First-principles data

HSE06+D3 gives CSe2 [Pa-3] (at 1 GPa) a density of 3.245 g/cm^3, a mean nearest-neighbor separation of 1.686 Å and a shortest interatomic distance involving C of 1.686 Å.
DFT (PBEsol) gives Bi2AlS4I [C2/m, no. 12] an electron band mass of 0.22 mₑ.
DFT (PBEsol) predicts that Ga2BiSbO8 [Immm] has a V/N of 11.4 Å3/atom.
HSE06 hybrid DFT gives Mg5Cd [Amm2, no. 38] (at the lattice parameters of Mg5In) a calculated band gap Eg of 0.00 eV.
DFT-LDA gives Zn7S5SeTe [R3m, no. 160] (remark: doubtful: it includes the strain energy of another functional's geometry) an E_f of -0.65 eV atom⁻¹.
PET-MAD-S 1.6 (machine-learned potential) predicts that Nb2PdSe4 [C2/m, no. 12] has a V/N of 20.1 Å3/atom.
rVV10 predicts that C10H10Cl4N2Pt [C2/m, no. 12] (at 2 gigapascals) (remark: without LO-TO splitting) has a highest phonon wavenumber at q = 0 (without LO–TO splitting) of 3168 1/cm.
r2SCAN meta-GGA predicts that Ir2Ni4Ga2C [P4/mmm, no. 123] has a density of 12.02 g/cm^3, a mean nearest-neighbor separation of 2.191 Å, a lattice parameter a of 3.759 Å, a unit cell dimension c of 7.537 Å and a mean distance between the gallium site and the 12 closest atoms of 2.663 Å.
HSE06 hybrid DFT predicts that RbCuF6 [R-3m, no. 166] has a calculated Eg (direct) of 2.618 eV and a harmonic average of the effective mass of holes over crystal directions of 4.803 mₑ.
r2SCAN meta-GGA gives In4GeSb2Te [I-42m] a GH of 21.50 GPa, a modulus of elasticity (Hill average) of 55.32 GPa, an elastic tensor component C11 of 62.06 GPa, an elastic tensor component C12 of 34.12 GPa, an elastic tensor component C13 of 33.33 GPa and an elastic tensor component C33 of 62.86 GPa.
revTPSS predicts that Zn2CrAl3O8 [R-3m, no. 166] has a largest single-site spin moment (m_max) of 2.825 μ_B.
HISS gives Gd2Zn2Cu [C2/m, no. 12] a total magnetic moment per atom of 3.08 Bohr magnetons per atom.
DFT (PBEsol) gives CaY3Al8 [R3m] (-3% biaxial strain in the (0001) plane) a V/N of 19.2 Å3/atom.
HSE06 hybrid DFT gives YLuN2 [P-3m1, no. 164] ((0001) plane strained biaxially by -1.2%) an out-of-plane strain ε⊥ for the (0001) orientation of 0.529 %.
r²SCAN+D3(BJ) gives In2Ga2SSe5 [Cm] (remark: doubtful) an electron band mass of 0.30 mₑ.
MACE-MPA-0 (machine-learned potential) predicts that Ca2AuGe2 [C2/m, no. 12] has an E_f of -0.69 eV atom⁻¹.